Crystal & Symmetry & System & Theory & μn in the cell [cm² V⁻¹ s⁻¹] & Hole mobility (μh) of the cell's absorber [cm² V⁻¹ s⁻¹] \\
\hline
Be8Ge8BiAs3P12 & C2 & light: sun, lifetime: 1, gap: HSE06, bands: semilocal & AMSET (on r2SCAN's bands) & 553.4 & 639.2 \\